Simulation summary

At the r²SCAN+U level, TiCrO₃ (R3c) shows a stabilization energy of the best altermagnetic state over the best non-altermagnetic state of -10.8 meV per magnetic atom.

According to r²SCAN, Cr2CoGa (P4/mmm) has a largest atomic magnetic moment of 2.56 μB, a magnetization of 0.00 T and an absolute spin polarisation at the Fermi level of 0.00 %. When Cr2CoGa (phase not stated) is measured, the saturation magnetisation is 0.0528 T (possibly incomplete atomic order).

At the r²SCAN level, Nb₄BN₂ (Cmcm) shows a density of 7.97 g/cc, an energy relative to the most stable decomposition products of 123 meV atom⁻¹, a cohesion energy of 6.88 eV/atom and a density of states at the Fermi energy of 0.45 per eV per atom.

At the r²SCAN level, Li₃Be₂PO₄F₄(100) surface (I-4) shows a valence band maximum below the vacuum level of 7.19 eV.

According to r²SCAN+rVV10, CdSrK₂Sb₂ (Pmc2₁) has a modulus of elasticity in shear of 16 GPa and an E-modulus of 41 GPa.

At the r²SCAN level, RuMnO₄ (I4₁md) shows a net magnetic moment μ of 0.00 μB per atom.

At the HSE level, V₂GaO₅ (C2/c) shows a mean altermagnetic spin-splitting energy calculated with the HSE06 hybrid functional of 0.084 eV.

According to r²SCAN+U, Fe6In7GaO21 (Pm) has a modulus of elasticity in shear of 76 GPa and an E-modulus of 200 GPa.

At the GGA-PBEsol level, the (10-17) surface of AgGaS2 (R-3m) (remark: perhaps lowered by a distortion) shows a surface energy γ of 0.26 J m⁻².

According to HSE, BaCsSi₂NH₆F₂₂ (P1) has a computed min. direct gap of 6.78 eV.

According to spin-polarised G0W0@HSE06 (with r²SCAN+U's spin-orbit coupling added), Cd₃Cu₂O₅ (Immm) has a conduction band edge spin splitting (HSE06+G0W0 with SOC) of 0.00 eV, a fundamental gap from one-shot GW on top of HSE06 including spin–orbit effects of 1.84 eV and an energy of the lowest unoccupied d state above the CBM (G0W0 on HSE06, with SOC) of 1.79 eV.

At the r²SCAN level, MnZrLuB₆ (Pmma) shows a net magnetic moment μ of 0.00 μB per atom.